DFT results

We ran rev-vdW-DF2//r²SCAN+rVV10 on Ru(EtCp)2 adsorbed on bare Cu2O(111) (coverage 0.81 per nm², intact) (remark: not checked against measurements; the surface is metastable, as it has a lower form) and found that its binding energy to the surface (negative if bound) is -1.39 eV. We ran DFT (PBEsol) on P substituting for Sc at the Σ5 (210)[001] symmetric tilt grain boundary in L12 Al3Sc (one solute atom per 1.12 nm²) (remark: not checked against measurements; a lower, rearranged form isn't counted) and found that its Rice-Wang embrittlement energy per solute atom, signed negative for embrittlers and positive for cohesion enhancers, solute at its lowest-energy site on either fracture surface is -0.56 eV. When the reaction [C4H7O]* + Ru(tmm)(CO)3 → [C4H7O]Ru(tmm)(CO)2* + CO (Ru(tmm)(CO)3 = tricarbonyl(trimethylenemethane)ruthenium) at a full inhibitor layer of butanal (bound by butanal → C4H7O* + ½ H2; 5.6 per nm²) on bare TiN(100) (1.78 nm² cell, gas at 10 Pa) is calculated with transition-state theory on rev-vdW-DF2//r²SCAN+rVV10 (remark: not checked against measurements; an unconfirmed saddle; with estimated vibrations), the log10 of the back-reaction rate constant in s⁻¹ at 250 °C is 9.9 and the log10 of the reactive sticking coefficient at 250 °C is -33.1. We ran r²SCAN on PBEsol geometries on amorphous-phase CoSi (melt-quenched) (remark: a learned potential made the glass) and found that its approx. PDOS_Co(EF)/ΣPDOS(EF) is 94 % and its approx. PDOS_Si(EF)/ΣPDOS(EF) is 6 %.